Formula, Space group, Case, Method, Remark, Result
orthorhombic Co3B, Cmcm, -, DFT (r2SCAN), -, E_f -0.10 eV/atom
α-ZrNI, Pmmn, -, r²SCAN+rVV10, -, K0 42 GPa
tetragonal Cu2CsF6, I41/amd, (211) facet, r²SCAN+rVV10, perhaps lowered by a distortion, surface energy per unit area 0.63 J/m²
CeBi3Ir4O14, R-3m, -, DFT (r2SCAN), -, crystallographic density Dx 10.61 g/cm^3; signed distance to the hull of all other phases (positive above) 32 meV atom⁻¹; cohesive energy of the solid 5.00 eV/atom; density of states at the Fermi level 0.37 per eV per atom
triclinic TiHf7Th14O44, P1, (1-10) facet, DFT (r2SCAN), -, surface energy per unit area 1.50 J/m²
cubic Fe12LaCsO20, F23, -, hybrid DFT (HSE06), -, maximum local moment m_max 3.67 μB; magnetization 0.00 T; energy of the lowest non-ferromagnetic order relative to the ferromagnetic state -297 meV per magnetic atom
MgMnF6, R-3, -, DFT (r2SCAN), -, shear modulus G 38 GPa; Young's modulus 82 GPa
Mg6Ni3Fe2O12, P-3m1, -, r²SCAN+U, -, atomic volume 9.7 Å³/atom
ErCrCoSi2, P4/nmm, "double counting: fixed, bands: pbesol, kelvin: 600", "PBEsol+DMFT at 600 K with a fixed double counting, paramagnetic", 4f levels left out; 4f moments left out, computed paramagnetic-phase band gap from dynamical mean-field theory 0.0 eV; ratio of the DMFT effective mass to the band mass 2.17; DMFT Sommerfeld coefficient per mole of formula units 25.4 mJ/(mol K²); largest long-lived local moment of the paramagnet along a single axis from dynamical mean-field theory 1.18 μB; largest instantaneous local magnetic moment along one axis from DMFT 2.31 μB
monoclinic NbBiO4, Cc, -, DFT (r2SCAN), -, net spin moment 0.00 μB/atom
triclinic TaScFeO5, P-1, -, r²SCAN+U, -, atomic volume 11.9 Å³/atom
tetragonal Ba2NaB17C, P4mm, -, DFT (r2SCAN), -, net spin moment 0.00 μB/atom
Ag4PtSe3, P-1, -, r²SCAN+rVV10, -, atomic volume 20.5 Å³/atom
tetragonal Sn2SrO5, P42/mnm, -, DFT (r2SCAN), -, E_f -1.95 eV/atom
MnCoIr2, Pmma, -, DFT (r2SCAN), -, E_f -0.14 eV/atom
ZnAl2S4, Fd-3m, (100) surface, DFT (r2SCAN), may be polar, surface energy per unit area 0.87 J/m²
NdFeTe3, P4/nmm, -, r²SCAN+rVV10, 4f moments left out, maximum local moment m_max 3.16 μB; magnetization 0.00 T; Fermi-level spin polarization magnitude 0.00 %; energy of the lowest non-ferromagnetic order relative to the ferromagnetic state -266 meV per magnetic atom
rhombohedral Fe2Zn7O10, R3m, -, r²SCAN+U, -, E_f -1.68 eV/atom
trigonal Mo3VMgN6, P-31m, (10-13) facet, DFT (r2SCAN), -, surface energy per unit area 2.05 J/m²
trigonal TiY4Sb5, P-3m1, -, r²SCAN+rVV10, -, E_f -1.19 eV/atom
monoclinic Bi4Pd3Rh2, P21/m, -, r²SCAN+rVV10, -, atomic volume 20.3 Å³/atom
monoclinic TiGeMoO6, C2/m, -, r²SCAN+U, -, E_f -2.23 eV/atom
orthorhombic TaSc2CuN4, Fmm2, -, DFT (r2SCAN), -, atomic volume 11.0 Å³/atom
orthorhombic AuYBaSe3, Cmcm, -, r²SCAN+rVV10, -, E_f -1.75 eV/atom